monoclinic HfO2 (space group P21/c), Ta on Hf's site next to interstitial N, charge -3, spin 1/2, about C1 symmetry, nucleus: O with 3 Hf at 2.04 to 2.19 Å, part of the defect, 3.21 Å from the atom with the most spin
functional: r2SCAN on HSE06 geometries
remark: in a test radical the isotropic part was over 25% off the all-electron value
¹⁷O isotropic hyperfine coupling constant: -11.5 MHz
anisotropic ¹⁷O hyperfine coupling constant b (A∥ = a + 2b): -4.80 MHz

B1 magnesium oxide, N_O–Ga_Mg complex, charge +1, spin 1/2, about C2v symmetry, nucleus: O with 6 Mg at 2.10 to 2.14 Å, 2.92 Å from the atom with the most spin, mean of 2 alike
functional: HSE06
¹⁷O isotropic hyperfine coupling constant: -11.5 MHz
anisotropic ¹⁷O hyperfine coupling constant b (A∥ = a + 2b): -8.37 MHz
¹⁷O quadrupole coupling constant: -0.90 MHz
quadrupolar asymmetry parameter η_Q: 0.32
Voronoi atomic spin population ρ: 0.048 electrons
l = 0 projected spin population in the atom's PAW sphere: 0.002 electrons

m-zirconia, N_O–Al_Zr complex, charge +3, spin 1/2, on the O site with 3 Zr at a mean 2.09 Å, about C1 symmetry, nucleus: O with 1 Al at 1.84 Å and 3 Zr at 2.21 to 2.28 Å, 2.63 Å from the atom with the most spin
functional: HSE06
¹⁷O isotropic hyperfine coupling constant: -2.74 MHz
anisotropic ¹⁷O hyperfine coupling constant b (A∥ = a + 2b): -2.20 MHz
Voronoi atomic spin population ρ: 0.011 electrons
p contribution to the site's PAW-sphere spin magnetisation: 0.009 electrons

HfZrO4 (HZO) (space group #7), V_O–Al_Zr complex, polar orthorhombic phase, Hf and Zr in alternate (001) planes, charge 0, spin 1/2, on the O site with 2 Hf and 2 Zr at a mean 2.19 Å, about C1 symmetry, nucleus: O with 2 Hf at 2.14 to 2.23 Å and 2 Zr at 2.16 to 2.24 Å, 2.24 Å from the atom with the most spin
functional: HSE06
¹⁷O isotropic hyperfine coupling constant: -8.26 MHz
anisotropic ¹⁷O hyperfine coupling constant b (A∥ = a + 2b): -3.51 MHz
¹⁷O quadrupole coupling constant: -1.28 MHz
quadrupolar asymmetry parameter η_Q: 0.35
Voronoi atomic spin population ρ: 0.055 electrons
l = 0 projected spin population in the atom's PAW sphere: 0.001 electrons

alpha-quartz SiO2 (space group P3221), Zr on Si's site next to interstitial K, charge 0, spin 1/2, about C1 symmetry, nucleus: O with 1 Si at 1.58 Å and 1 Zr at 1.98 Å, 1.98 Å from the atom with the most spin
functional: r2SCAN on HSE06 geometries
remark: this charge is never the stable one; in a test radical the isotropic part was over 25% off the all-electron value
¹⁷O isotropic hyperfine coupling constant: -5.34 MHz
anisotropic ¹⁷O hyperfine coupling constant b (A∥ = a + 2b): -2.63 MHz

InGaZnO4 (IGZO) (space group #10), W_In, Ga and Zn ordered in rows, charge +1, spin 1, on the In site with 6 O at a mean 2.19 Å, about C2h symmetry, nucleus: O with 1 W at 2.02 Å, 1 Zn at 2.04 Å and 2 In at 2.19 to 2.25 Å, 2.02 Å from the atom with the most spin, mean of 4 alike
functional: HSE06
remark: sensitive to the k-mesh
¹⁷O isotropic hyperfine coupling constant: -0.80 MHz
anisotropic ¹⁷O hyperfine coupling constant b (A∥ = a + 2b): -2.71 MHz
¹⁷O quadrupole coupling constant: 0.66 MHz
quadrupolar asymmetry parameter η_Q: 0.68
Voronoi atomic spin population ρ: 0.048 electrons
p contribution to the site's PAW-sphere spin magnetisation: 0.003 electrons

sapphire (alumina), F_O–C_Al complex, charge +3, spin 1/2, about C1 symmetry, nucleus: O with 3 Al at 1.80 to 1.85 Å, 2.65 Å from the atom with the most spin
functional: DD-PBE0 on HSE06 geometries
¹⁷O isotropic hyperfine coupling constant: -6.33 MHz
anisotropic ¹⁷O hyperfine coupling constant b (A∥ = a + 2b): -4.35 MHz
¹⁷O quadrupole coupling constant: 3.81 MHz
Voronoi atomic spin population ρ: 0.022 electrons

zircon-type hafnium silicate, Si_Hf–La_Hf complex, charge -2, spin 1/2, about C1 symmetry, nucleus: O with 1 Si at 1.59 Å and 1 Hf at 2.09 Å, 2.66 Å from the atom with the most spin
functional: PBEsol on HSE06 geometries
¹⁷O isotropic hyperfine coupling constant: -79.1 MHz
anisotropic ¹⁷O hyperfine coupling constant b (A∥ = a + 2b): -6.46 MHz
¹⁷O quadrupole coupling constant: -2.37 MHz
Voronoi atomic spin population ρ: 0.065 electrons

β-gallium oxide (space group #12), C_O–C_O complex, charge +1, spin 1/2, on the O site with 3 Ga at a mean 1.91 Å and the O site with 3 Ga at a mean 1.91 Å, about Ci symmetry, nucleus: O with 3 Ga at 1.83 to 1.92 Å, 2.9 Å from the atom with the most spin, mean of 2 alike
functional: HSE06
¹⁷O isotropic hyperfine coupling constant: -7.04 MHz
anisotropic ¹⁷O hyperfine coupling constant b (A∥ = a + 2b): -2.20 MHz
¹⁷O quadrupole coupling constant: 6.54 MHz
quadrupolar asymmetry parameter η_Q: 0.10
Voronoi atomic spin population ρ: 0.011 electrons
l = 0 projected spin population in the atom's PAW sphere: 0.001 electrons

hexagonal lanthanum oxide, V_O–Hf_La complex, charge -2, spin 3/2, on the O site with 4 La at a mean 2.39 Å, about C3v symmetry, nucleus: O with 1 Hf at 2.02 Å and 3 La at 2.43 to 2.67 Å, 2.67 Å from the atom with the most spin, mean of 3 alike
functional: PBEsol on HSE06 geometries
remark: the ground state is unsure
¹⁷O isotropic hyperfine coupling constant: -0.34 MHz
anisotropic ¹⁷O hyperfine coupling constant b (A∥ = a + 2b): -1.00 MHz
¹⁷O quadrupole coupling constant: -1.52 MHz
Voronoi atomic spin population ρ: 0.097 electrons